Computed values

compound & symmetry & system & theory & remark & effective mass of electrons [m0] & expt. \\
\hline
Pb4CdTe2Se3 & Cm, no. 8 & - & r2SCAN meta-GGA & - & 0.16 & - \\
Al2GeTe & I-42d, no. 122 & - & BEEF-vdW & doubtful & 0.14 & - \\
LiBa2AgP2 & P-6m2 & - & r2SCAN+D3(BJ)-ATM+SOC & - & 0.45 & - \\
Mg4SnGeO8 & F-43m, no. 216 & - & r2SCAN+D3(BJ) & - & 0.33 & - \\
ZrSn2S2Se4 & Cm & - & DFT-LDA & doubtful: the gap is so narrow that the bands may be inverted & 0.89 & - \\
Sr2GeO4 & I4/mmm, no. 139 & - & DFT (PBEsol) & - & 0.40 & - \\
HfTiSnS6 & Cm, no. 8 & nanosheet, layer count 2 & HISS & - & 0.47 & - \\
Ga7N3SbAs3 & R3, no. 146 & - & DFT (PBEsol) & doubtful: the gap is so narrow that the bands may be inverted & 0.03 & - \\
CdMgHg2S3Se & Pm, no. 6 & - & MS2 & - & 0.08 & - \\
Pt3NiO8 & R-3m, no. 166 & - & DFT (PBEsol) & doubtful & 2.24 & - \\
Mo4S5Se2Te & Pm & sheet, 2 layers & r2SCAN+D3(BJ) & - & 0.52 & - \\
Pt2TeSCl4 & P1, no. 1 & - & SCAN+rVV10 & - & 0.78 & - \\
ZrTeS4 & P2/m, no. 10 & nanosheet, layer count 4 & HISS+SOC & doubtful & 0.23 & - \\
Hf2ZrS4Se2 & C2, no. 5 & - & r2SCAN+D3(BJ) & doubtful & 0.60 & - \\
Sr4PbSe5 & I4/m & - & PBEsol+D3 & - & 0.25 & - \\
SrMg2F6 & P-31m, no. 162 & - & BLYP & - & 0.54 & - \\
ZrS2I2 & C2/m, no. 12 & - & r2SCAN+D3(BJ)-ATM & doubtful & 1.61 & - \\
ScBi4SbTe9 & Cm, no. 8 & - & r2SCAN+D3(BJ) & - & 0.26 & - \\
BiSbSeTe2 & Cm, no. 8 & - & DFT-LDA & - & 0.15 & - \\
Cu2HPS4 & P1, no. 1 & - & DFT-LDA & - & 0.50 & - \\
KInIBr2 & P1, no. 1 & - & DFT (PBEsol) & doubtful & 0.34 & - \\
KLiNb2O6 & R3 & - & DFT (PBEsol) & doubtful & 2.10 & - \\
Ag3PSe4 & I-42m, no. 121 & - & rMGGAC & - & 0.18 & - \\
Au3Al3Se5S & Cm, no. 8 & - & DFT (PBEsol) & doubtful & 0.30 & - \\
Cd4ZnSSe4 & R3m & - & r2SCAN meta-GGA & - & 0.11 & - \\
Rb2SrZn2Se3S & Cm, no. 8 & - & DFT (PBEsol) & - & 0.23 & - \\
La3AlGa4SnO14 & P3 & - & r2SCAN meta-GGA & - & 0.43 & - \\
CrSi2 & Fddd, no. 70 & - & LAK & doubtful: the gap is so narrow that the bands may be inverted & 0.48 & CrSi2 (C40, P6222): electron mass = 20.2 m_e (density-of-states) \\
Pb3SnSe2Te2 & Cm, no. 8 & - & DFT (PBEsol) & doubtful: the gap is so narrow that the bands may be inverted & 0.10 & - \\
Cd3Zn2S2Se3 & R3m, no. 160 & - & HSEsol & - & 0.13 & - \\
CsMgTlCl6 & P312, no. 149 & - & r2SCAN+SOC & - & 1.16 & - \\
Yb6O6SeS2 & P-31m, no. 162 & - & r2SCAN meta-GGA & - & 0.52 & - \\